Computed values

formula & system & theory & remark & integrated IR absorption intensity per cell, polarised along the surface normal [km/mol] \\
\hline
β-Si$_{3}$N$_{4}$(0001) with 6.0 NH$_{2}$/nm² and 6.0 NH/nm² & band of the rock of CH3 bonded to Si (the highest in wavenumber of 3 such; 2 modes per cell) at the reacting site after the step N-H* + SiMe3Cl → N-SiMe2Cl* + CH4, 1.5 nm² supercell & rev-vdW-DF2 & not checked against measurements; the product may have lower forms & 1.9 \\
α-cristobalite SiO$_{2}$(101) surface with 4.9 single silanol groups per nm² & band of the Hf-O stretch of O bonded to Hf and Sn (one mode per cell) at the reacting site after the step Sn-O-H* + HfCl4 → Sn-O-HfCl3* + HCl (earlier: SnCl4 binds at O-H and loses Cl as HCl, then H2O replaces the grafted group's Cl with OH, releasing HCl (three times)), 1.6 nm² supercell & rev-vdW-DF2 & not checked against measurements; the product may have lower forms; less sure, as it couples to atoms that were held & 30 \\
Cl/Si(001)-(2×1) (fully covered apart from the reacting sites) & band of the symmetric Si-Cl stretch of Cl bonded to Si (mixed with the Si-Si stretch of SiH bonded to two Cl and Si; one mode per cell) at the reacting site after the step SiHCl3(g) → SiHCl2* + Cl* (at the two atoms of one dimer (bare Si and bare Si)), 2.4 nm² supercell & DFT (PBEsol) & not checked against measurements; the product may have lower forms & 30 \\
amorphous InGaZnO4 with 6.9 OH per nm² & band of the rock of CH3 bonded to C (mixed with the O-C stretch of CH2 bonded to C and O; C-C stretch of CH3 bonded to C; the 2nd highest in wavenumber of 3 such; 3 modes per cell) at the reacting site after the step O-H* + Si(OEt)4 → O-Si(OEt)3* + EtOH, 1.2 nm² cell & r2SCAN+rVV10 & not checked against measurements; one small patch, and a learned potential made the glass; the product may have lower forms & 6.2 \\
Ru(0001), with a quarter layer of O in hcp hollows (2×2) & band of the antisymmetric deformation of CH3 bonded to N (mixed with the umbrella of CH3 bonded to N; the 3rd highest in wavenumber of 3 such; one mode per cell) at the reacting site after the step SiMe3(NMe2) → SiMe3* + NMe2*, 1.0 nm² cell & r2SCAN+rVV10 & not checked against measurements; the product may have lower forms & 0.4 \\